Crystal, Symmetry, Case, Functional, Remark, Result
"Mg single atom on free-standing 1L h-BN with a four-atom vacancy cluster (one N plus three neighbours) terminated by 6 H, one per rim atom", -, -, r2SCAN+rVV10, this method missed its lab check, "Eb at the lowest-energy site, relative to the free atom (positive = bound) 0.19 eV; ETS (through-sheet penetration, free atom = 0) 1.60 eV; adsorption energy at the most stable site relative to bulk Mg, negative if more stable than the bulk 1.62 eV; E_f of the penetration transition state (μ_Mg = bulk Mg) 3.42 eV; relative energy of the deepest site (zero: adatom on pristine sheet) -0.05 eV; energy at the top of the pass-through path measured from the adatom state on the pristine monolayer 1.75 eV"
aqueous reaction H3PO4 + Sc(OH)2(NHSc(OH)2(H2O))(H2O) → Sc(OH)2(OP(O)(OH)2)(H2O) + Sc(OH)2(NH2)(H2O), -, "undissociated species, c = 1 mol/L, pure H2O as implicit solvent only", LC-ωPBE-D3(BJ)/SMD//B3LYP-D4, checked against only a few measurements, reaction Gibbs energy ΔrG at 25 °C -108.5 kJ/mol
beta-Ga2O3, -, "Ir replacing Ga (IrGa), 4i lattice site bonded to 6 O, mean bond length 2.00 Å, best-case growth environment, elemental-referenced chemical potentials of 0 eV (Ir) and -3.08 eV (Ga)", r2SCAN with HSE06 band edges, an unsure finite-size correction; not checked against measurements, energy of formation for net charge +4 with the electron chemical potential at the VBM -2.52 eV
[WO2(C2H4O2)2(OH)2] in water, -, "octahedral, singlet, ligand bound by 2 carboxyl O, protonated at carboxyl O ×2; ligand, in any protonation state: acetate", ωB97M-V/SMD//B3LYP-D4 with 12 explicit outer waters, -, intrinsic atomic orbital charge summed over the explicit outer waters 0.01 e
amorphous In-Zn-O with In:Zn = 1:5, -, "O atom (neighbours Zn at 1.95 Å (which has 4 O), Zn at 2.04 Å (5 O), Zn at 2.05 Å (4 O), Zn at 2.11 Å (4 O); 1.92 Å from the defect) at an O vacancy (charge +2; the missing O was bonded to 4 Zn; nearest metals Zn at 1.9 Å, Zn at 2.0 Å, Zn at 2.1 Å, Zn at 2.5 Å and Zn at 2.9 Å)", HSE06 ΔSCF on r2SCAN geometries, "not checked against measurements; a learned potential made the glass; without the cell's charged background, about 0.2 eV higher per unit of positive charge", O 1s XPS binding energy shift vs. the mean over O atoms in the defect-free film 0.74 eV
aqueous cleavage of the Si-O bond of Si(CH3)3-OSiH3 (a cluster model of a low-k organosilicate) by acetic acid, -, "plus 3 explicit H2O, etchant conc. 1 M, proceeding associatively", ωB97M-V/C-PCM//B3LYP-D4, this method missed its lab check, "G_rel of the reactant complex (RC) at 25 °C, with the infinitely separated reactants set to zero 34.1 kJ/mol; Gibbs energy of activation Δ‡G for TS1 measured from the isolated reactants (formation of the Si-O bond, 25 °C) 133.8 kJ/mol; ΔG(INT) vs. separated reactants (adduct, 25 °C) 126.7 kJ/mol; ΔG of the product complex vs. separated reactants (25 °C) 57.7 kJ/mol"
amorphous SiCN:H with a hydrogen content of 39 at.% (simulation cell Si36N22C28H54), -, "reaction Si-N + H2 → Si-H + H-N of one molecule with one Si-N bond, one bond picked for low ETS, r = 1.75 Å, attacked Si coordination: 2 N + 2 C, leaving N coordination: 1 H + 2 Si at 108°/115° to the bond", r2SCAN on r2SCAN+rVV10 geometries, "barely checked against measurements; the glass is a bond-switching model; probably about 0.2 eV too low, to judge by coupled cluster on molecules; the highest of 2 saddles; the attacked bond doesn't fully break", transition-state energy relative to the gas-phase molecule and pristine glass 1.67 eV; transition-state energy above the molecule's lowest state beside the bond 1.69 eV
amorphous In-Ga-Zn oxide (In:Ga:Zn = 5:1:6), -, "O atom (bonded to 3 In and 1 Ga; to 2 In and 1 Ga without the defect; 3.19 Å from the defect) at an O vacancy (charge +2; the missing O was bonded to 1 In, 1 Ga and 1 Zn; nearest metals Zn at 2.4 Å, Ga at 2.7 Å, In at 2.8 Å, Zn at 3.2 Å and Zn at 3.3 Å)", HSE06 on r2SCAN geometries, such values missed their lab check; a learned potential made the glass, oxygen-17 quadrupolar coupling C_Q 4.61 MHz
"SiMe3(NMe2) adsorbed on fluorinated monoclinic ZrO2(-111), with 18.0 F per nm²", -, "coverage 0.75 per nm², intact", r2SCAN+rVV10, "the surface is metastable, as it has a lower form; a bond of the surface opens", "min. d(N–Zr), adsorbate N to surface Zr 2.60 Å; largest change in Si-N bond length on adsorption 0.120 Å; largest change in C-N bond length on adsorption 0.046 Å; largest change in C-H bond length on adsorption -0.016 Å"
gaseous BH2(NHMe), -, name: (methylamino)borane, B2GP-PLYP-D3(BJ)//ωB97X-D3(BJ), not checked against measurements, adiabatic IE 9.73 eV
diamond-cubic Ge, Fd-3m, "Pt on Ge's site, neutral", GGA-PBEsol, "rough, as its electronic state depends on the k-points; the host's gap nearly or wholly closes in this functional; rough, as an atom is too loosely held to be harmonic; the force constants are rough", Pt self-force constant along the softest principal axis 12.2 eV/Å²; Pt self-force constant in the principal direction of intermediate stiffness 12.2 eV/Å²; on-site spring constant k_max of platinum in the direction of greatest stiffness 16.8 eV/Å²
gaseous bis(acetylacetonato)zinc (Zn(acac)2), -, "O atom (bonded to C and Zn; one of 4 alike), molecule in vacuo", RPBE ΔSCF on r2SCAN+rVV10 geometries, "its lab check passed, but lacked some of these elements", binding energy Eb of the oxygen 1s level with respect to the vacuum level on a scale anchored to one measured peak 537.02 eV; O 1s BE shift from O with 2 bonded H neighbors in H2O vapor -2.88 eV
Cu atom dissolved interstitially in amorphous GeSe2, -, EF halfway between the valence and conduction band edges, HSE06 on r2SCAN geometries, not checked against measurements; a learned potential made the glass; no lower charge was tried; the guest binds to a flaw of the glass in some cells, most stable charge state -1 e
thermal atomic layer deposition of NiSi on the Ni/Si-terminated NiSi(111) surface with sequential pulses of cyclopentadienylnickel nitrosyl and SiH3Cl, -, "doses: 10 Pa for 2 s then 100 Pa for 10 s, with 5 s purges", a mean-field microkinetic model on r2SCAN+rVV10//rev-vdW-DF2 (worse than guessing on published processes), "this model missed its lab check; the model has no sink for the precursor's carbon, so any that stays limits growth; some by-products' volatility is assumed; saturation is unsure, as dense layers rebuild the surface; no growth of NiSi, with solid Si3N4 favoured; that may be false, as this functional puts deposition too far uphill", net Ni GPC at 100 °C 0.00 atoms/nm²; net Si GPC at 100 °C 0.00 atoms/nm²
anatase TiO2 with 2 In for Ti and 2 interstitial Li in 8 formula units, -, "lowest arrangement found, stress-free, space group P1, the ideal anatase cell's axes a ≤ b", r2SCAN+rVV10, not checked against measurements; includes local shifts around the defects, average Ti polar off-centering along a 0.002 Å; average b-axis polar displacement of titanium atoms 0.000 Å; mean polar off-centring of titanium along the c axis 0.021 Å; polarization P from ionic displacements and formal charges 6.3 μC/cm2
InGaZnO4, "P2/m, No. 10", "N replacing O (NO), Ga and Zn ordered in rows, charge 0, Cs symmetry, atom: the defect's N, with 2 Ga and 1 Zn as neighbours", r²SCAN, -, single-atom spring constant k_max along the stiffest direction with all other atoms clamped 21.4 eV/Å²; on-site force constant along the intermediate principal axis (all other atoms fixed) 17.6 eV/Å²; on-site force constant along the softest direction (all other atoms fixed) 6.98 eV/Å²
"methylated amorphous SiO2 (a model of SiOCH), with 2.8 Si-CH3 and 1.4 OH per nm²", -, "reaction O-H* + SiH3Cl → O-SiH2Cl* + H2, 1.45 nm² cell", r2SCAN+rVV10, this method missed its lab check on barriers; one patch of a glass that a learned potential made; the slab may have a lower form, "ETS − EIS, with the adsorbed state as initial state (IS) 1.49 eV; TS energy relative to separated reactants 1.07 eV"
reaction Ir(C2H4)(acac)* → Ir(acac)* + C2H4* on Ir(211), -, acac: acetylacetonate, RPBE//rev-vdW-DF2, DFT didn't follow the whole path, Ea from the adsorbed reactant 0.37 eV
Al3Ti, "I4/mmm, No. 139", "Al self-interstitial (Al(i)), Strukturbericht D0_22", RPBE + dilute-defect thermodynamics, not checked against measurements; a host atom left its site as it relaxed, "effective energy of formation of the defect at low temperature, stoichiometric crystal 2.18 eV"
RuO4 on Ru(0001)-(1×1)-H with H in fcc hollow sites, -, associative (non-dissociative) adsorption at 0.99 nm⁻², r2SCAN+rVV10, "at best metastable, as a reacted form is lower in r2SCAN+rVV10", "slab deformation energy 0.45 eV; deformation energy of the adsorbate 0.64 eV; adsorbate-slab interaction energy, excluding deformation energies -1.90 eV; E_ads,nl (nonlocal dispersion part of the adsorption energy) -0.39 eV; ΔZPE_ads -0.01 eV; highest-frequency harmonic mode of the adsorbate 952 cm⁻¹"
entrance-channel complex of the gas-phase MoOCl3 + CH3OH → MoO(CH3O)Cl2 + HCl protolysis, -, doublet spin state, ωB97X-D3(BJ), -, "ΔS(298 K, 1 bar) relative to separated reactants -169.4 J/(mol K); net Hirshfeld charge on the first reactant moiety -0.23 e; excess of spin-up over spin-down electrons on the first reactant's atoms 0.98"
hydroxylated m-HfO2(-111) with terminal and bridging OH coverages of 2.3 and 2.3 nm⁻², -, "surface Hf atom (bonded to 6 O, and to O of the adsorbate; 1.6 Å below the adsorbate-free surface's top heavy atom; one of 3 alike) beside intact adsorbed W(CO)6, surface concentration Γ = 0.76 nm⁻²", HSE06 ΔSCF on r2SCAN+rVV10 geometries, "its lab check passed, but had no case like this; a bond of the surface opens; less sure for a transition metal in a compound", Hf 4f7/2 chemical shift referenced to the substrate's own Hf 4f7/2 line 0.11 eV
gaseous NbO(OMe)⁻, -, "quartet, anion of: methoxooxoniobium", r2SCAN-D4//ωB97X-D3(BJ), "the doublet is spin-contaminated, so the true gap may differ much; a ground state's spin is unsure", ΔE_elec (doublet − quartet) 0.18 eV
a-HfO2 between two TiN(001) contacts (5.2 extra O/nm²), -, N atom (bonded to 5 Ti at 2.06 to 2.15 Å; 3.1 Å from the defect's centre; in the electrode's outer plane) at F on O's site (1.9 Å into the amorphous HfO2 from the electrode's outer plane) in a stack, PBEsol ΔSCF on r2SCAN geometries, "atoms' shifts narrowly missed their lab check; one small model of the interface; the stack has a lower, rebuilt form", "N 1s core-level binding energy referenced to EF and calibrated against one experimental peak 396.87 eV; N 1s core-electron binding energy (CEBE) minus its mean inside the electrode without the defect -0.63 eV; ΔE_init(N 1s) relative to the mean binding energy inside the electrode of the defect-free cell -0.53 eV; N 1s BE shift due to core-hole screening, relative to the mean line inside the electrode with the defect absent -0.10 eV"